Within PBEsol on rescaled r²SCAN geometries, a free-standing (11-20) nanofilm (thickness 0.4 nm) of trigonal Ni<sub>2</sub>Al<sub>3</sub> [P-3m1, #164] (2-layer slab at 300 K, current in the [0001] direction) (remark: not checked against measurements) is found to have a ballistic conductance per unit width for a Fermi level shift of -0.2 eV of 6.21 G₀/nm, a ballistic conductance per unit width for a Fermi level shift of -0.1 eV of 6.31 G₀/nm, a ballistic conductance per unit width for a Fermi level shift of +0.1 eV of 5.26 G₀/nm and a ballistic conductance per unit width for a Fermi level shift of +0.2 eV of 4.92 G₀/nm.